Computed values

HSEsol gives a Ge_Ga center in NbPt₉Ga₂ (P4/mmm) (sublattice concentration 1/4) a density of states within about 0.4 eV of the Fermi level of 0.278 states/eV per atom.
r²SCAN+SOC predicts that D019 Ti3In (P63/mmc) has a density of states within about 0.4 eV of the Fermi level of 1.124 states/eV per atom.
HISS gives a La_Sr center in SrPdAgSi₂ (I4̄m2) (sublattice concentration 1/5) a density of states within about 0.4 eV of the Fermi level of 0.319 states/eV per atom.
LDA gives a neutral Mg_In center in Mg₂InN (R3̄m) (cell size N_atoms = 28) a density of states within about 0.4 eV of the Fermi level of 0.247 states/eV per atom.
WC predicts that copper has a density of states within about 0.4 eV of the Fermi level of 0.269 states/eV per atom.
r²SCAN+SOC predicts that a Ga_Sn center in cubic inverse perovskite Ba₃SnN (sublattice concentration 1/8) has a density of states within about 0.4 eV of the Fermi level of 1.102 states/eV per atom.
rMS-RPBEl gives a neutral Geᵢ center in GeSi₄C₂ (Cm) (cell size N_atoms = 42) a density of states within about 0.4 eV of the Fermi level of 0.157 states/eV per atom.
r²SCAN predicts that an Ag_Rh center in Sc₃Rh₂In₃ (P6̄2m) (sublattice concentration 1/6) has a density of states within about 0.4 eV of the Fermi level of 0.558 states/eV per atom.
HSE06 gives a neutral Va_Pd center (14-fold site) in LaPd₈Cu₄ (C2/m) (cell size N_atoms = 26) a density of states within about 0.4 eV of the Fermi level of 0.306 states/eV per atom.
N12 gives a Ni_Ag center (next to 6 Ag, 4 Au and 2 Pt) in PtAuAg₂ (Pmm2) (sublattice concentration 1/16) a density of states within about 0.4 eV of the Fermi level of 0.486 states/eV per atom.
vdW-DF2 gives a Zr_Y center (next to 1 Sc, 8 Y and 4 Zn) in Y₂ScZn (P4mm) (sublattice concentration 1/16) a density of states within about 0.4 eV of the Fermi level of 1.333 states/eV per atom.
HSE06 gives a neutral Hᵢ center in Co₈Ni (I4/mmm) (cell size N_atoms = 27) a density of states within about 0.4 eV of the Fermi level of 0.380 states/eV per atom, a spin polarisation near the Fermi level of -59.42 %, a net spin moment of the cell of 47.58 μB and a largest spin moment on one atom of 2.014 μB.
HSE06 predicts that an In_Ga center in Ba₄SrGaAl₅ (P6̄m2) (sublattice concentration 1/4) has a density of states within about 0.4 eV of the Fermi level of 0.544 states/eV per atom.
optB86b-vdW gives Ir₂Pt₆GeSi₇ (Pm) a density of states within about 0.4 eV of the Fermi level of 0.218 states/eV per atom.
HSEsol gives NiIn3 (P42/mnm) a density of states within about 0.4 eV of the Fermi level of 0.368 states/eV per atom.
PBEsol predicts that a B_C center in Zr₈C₃N₄O (R3̄m) (sublattice concentration 1/6) has a density of states within about 0.4 eV of the Fermi level of 0.268 states/eV per atom.
r²SCAN+SOC gives WRh2 (I41/amd) a density of states within about 0.4 eV of the Fermi level of 0.726 states/eV per atom.
OFR2 predicts that a Ta_Nb center in Nb₄FeP (P4/mcc) (sublattice concentration 1/16) has a density of states within about 0.4 eV of the Fermi level of 0.943 states/eV per atom.
optB88-vdW gives Rh₂NiInB (P4/mmm) a density of states within about 0.4 eV of the Fermi level of 0.399 states/eV per atom.
PBEsol predicts that a neutral Va_In center in Co₃In₂O₈ (C2/m) (cell size N_atoms = 26) has a density of states within about 0.4 eV of the Fermi level of 0.560 states/eV per atom, a spin polarisation near the Fermi level of -50.43 %, a net spin moment of the cell of 4.964 μB and a largest spin moment on one atom of 0.648 μB.
r²SCAN+D3(BJ)-ATM gives a neutral Va_B center in Nb₄InGaB₂ (P6̄m2) (cell size N_atoms = 32) a density of states within about 0.4 eV of the Fermi level of 0.435 states/eV per atom.
rev-vdW-DF2 predicts that WSnS₃Se (Imm2) has a density of states within about 0.4 eV of the Fermi level of 0.394 states/eV per atom.
PBEsol+D3(BJ) predicts that Bi₂S₂Te (Fmmm) has a density of states within about 0.4 eV of the Fermi level of 0.482 states/eV per atom.
vdW-DF gives W2Mo5 (I4/mmm) a density of states within about 0.4 eV of the Fermi level of 0.613 states/eV per atom.
PBEsol predicts that Br substituting for C in Nb2GaC MAX phase (P63/mmc) (1 in 8) has a density of states within about 0.4 eV of the Fermi level of 0.461 states/eV per atom.
r²SCAN+D3(BJ) predicts that Pt4Se7Te (P3m1) has a density of states within about 0.4 eV of the Fermi level of 0.266 states/eV per atom.
HSE06+D3(BJ) predicts that TaWS₂Te₂ (P3m1) (remark: doubtful: the average over energy may be far from the value at the Fermi level itself, and can even change the other way) has a density of states within about 0.4 eV of the Fermi level of 0.396 states/eV per atom.
HSE06 gives RbAgInCl6 (C2) (remark: doubtful: the average over energy may be far from the value at the Fermi level itself, and can even change the other way) a density of states within about 0.4 eV of the Fermi level of 0.307 states/eV per atom.
r²SCAN+D3(BJ)-ATM gives a neutral Sbᵢ center in Ti₂SbS (R3m) (cell size N_atoms = 52) a density of states within about 0.4 eV of the Fermi level of 0.698 states/eV per atom.
r²SCAN predicts that a Mn_Mo center in Zr₃MoSi₂ (Pmc2₁) (sublattice concentration 1/4) has a density of states within about 0.4 eV of the Fermi level of 0.653 states/eV per atom, a spin polarisation near the Fermi level of 2.55 %, a net spin moment of the cell of 0.903 μB and a largest spin moment on one atom of 3.479 μB.
PBEsol gives a neutral O interstitial in SrInBi2 (P4/mmm) (32-atom cell) a density of states within about 0.4 eV of the Fermi level of 0.460 states/eV per atom.
rSCAN predicts that Re substituting for Sn in RhSn2 (I4/mcm) (1 in 16) has a density of states within about 0.4 eV of the Fermi level of 0.490 states/eV per atom.